First-principles data

compound & symmetry & functional & remark & result \\
\hline
inverse Heusler Mn2FeGa & F-43m & MACE-MPA-0 (machine-learned potential) & - & lowest zone-center optical phonon frequency (negative if imaginary) 179.3 1/cm \\
MnFe7 & I4/mmm & DFT (r2SCAN) & doubtful & lowest zone-center optical phonon frequency (negative if imaginary) 149.7 1/cm \\
TaPd3 & Pmmn & EAM (force field) & - & lowest zone-center optical phonon frequency (negative if imaginary) 10.60 1/cm \\
PtPd2Cu & Cmcm & DFT (PBEsol) & - & lowest zone-center optical phonon frequency (negative if imaginary) 78.61 1/cm \\
Cr5Co & Cmmm & MACE-MPA-0 (machine-learned potential) & - & lowest zone-center optical phonon frequency (negative if imaginary) 126.6 1/cm \\
aluminum vanadate (AlVO4) & Cmcm & DFT (PBEsol) & - & lowest zone-center optical phonon frequency (negative if imaginary) 180.2 1/cm; mean electronic dielectric constant ε∞ 4.142; orientationally averaged refractive index in the long-wavelength limit 2.035 \\
Mn2Fe5Co & P-6m2 & MACE-MPA-0 (machine-learned potential) & - & lowest zone-center optical phonon frequency (negative if imaginary) 51.08 1/cm \\
ScTiP & P4/nmm & DFT (PBEsol) & - & lowest zone-center optical phonon frequency (negative if imaginary) 187.9 1/cm \\
MnFe2CoNi2 & P4/mmm & DFT (PBEsol) & - & lowest zone-center optical phonon frequency (negative if imaginary) 112.2 1/cm \\
SrV3O8 & C2/m & SevenNet-l3i5 (machine-learned potential) & - & lowest zone-center optical phonon frequency (negative if imaginary) 45.33 1/cm \\
Rh2NiAl4 & R-3m & DFT (PBEsol) & - & lowest zone-center optical phonon frequency (negative if imaginary) 108.0 1/cm \\
La3AuAl3Si2 & P-62m & DFT (PBEsol) & - & lowest zone-center optical phonon frequency (negative if imaginary) 54.53 1/cm \\
Zr4RhGa & I422 & PET-OMat-S (machine-learned potential) & - & lowest zone-center optical phonon frequency (negative if imaginary) 67.53 1/cm \\
Ba3Ga2Si4 & C2/m & PET-OMat-S (machine-learned potential) & - & lowest zone-center optical phonon frequency (negative if imaginary) -34.77 1/cm \\
Sc5Co2 & C2/c & PET-OMat-S (machine-learned potential) & - & lowest zone-center optical phonon frequency (negative if imaginary) 57.34 1/cm \\
V2Rh3 & Immm & DFT (PBEsol) & - & lowest zone-center optical phonon frequency (negative if imaginary) 94.54 1/cm \\